Computed values

## an extra Ru atom in amorphous Y2O3, charge +2, mean over cells
r2SCAN meta-GGA results
remark: a learned potential made the glass
Bader net charge qB of Ru at the initial site of the migration path: 0.95 e
net spin moment at the start of migration: 2 Bohr magnetons
distance from Ru to its nearest atom at the start of migration: 1.92 angstrom
network deformation energy of the glass in the initial configuration of the diffusion hop: 1.63 eV

## pristine Ru(0001), surface Ru atom (bonded to 9 Ru, and to 2 C of the adsorbate; 0.1 Å above the adsorbate-free surface's top heavy atom; one of 2 alike) beside intact adsorbed RuCp2, coverage 0.99 per nm²
r²SCAN on r²SCAN+rVV10 geometries results
remark: partly dissociated, with a bond stretched by over 18%
ground-state QTAIM charge of Ru: 0.07 e
Bader charge on Ru in the core-hole state, including the charge of the hole: -0.22 e

## clean (001) face of HfO2 in the monoclinic phase, Ru atom (bonded to 4 O, and to O of the surface) of intact adsorbed RuO4, coverage 0.95 per nm²
r²SCAN on r²SCAN+rVV10 geometries results
remark: the surface is metastable, as it has a lower form; a bond of the surface opens
ground-state QTAIM charge of Ru: 1.95 e